DFT results

Calculations on Ga replacing Zr in baddeleyite (ZrO₂) (charge 0, spin 1/2, about C1 symmetry, nucleus: Zr with 7 O at 2.05 to 2.29 Å, 2.29 Å from the atom with the most spin) with r2SCAN on HSE06 geometries (remark: a lower, rearranged state exists; the isotropic part lacks core polarization; in a test radical the isotropic part was over 25% off the all-electron value) yield an axial hyperfine parameter b of ⁹¹Zr (defined by A∥ = a + 2b) of 0.59 MHz.